DFT results

Compound & Method & Remark & Result \\
\hline
gas-phase reaction LaCp2(vinyl) → LaCp2 + vinyl & PBE0-D3(BJ) & not checked against measurements & bond dissociation enthalpy at 298 K 313.5 kJ/mol; reaction entropy at 298 K and 1 bar 155 J/(mol K) \\
the gas-phase reaction Mn(MeCp)(CO)3 → Mn(CO)3 + MeCp & ωB97M(2)//PBE0-D3(BJ) & not checked against measurements; far from the other functionals; a ground state's spin is unsure & bond dissociation enthalpy at 298 K 640.8 kJ/mol \\
the gas-phase reaction NiF2 → NiF + F & ωB97M(2)//PBE0-D3(BJ) & the program warned about an electronic state & bond dissociation enthalpy at 298 K 470.3 kJ/mol \\
gas-phase reaction SiMe3(NHtBu) → SiMe3 + NHtBu & ωB97M(2)//PBE0-D3(BJ) & not checked against measurements & bond dissociation enthalpy at 298 K 431.6 kJ/mol \\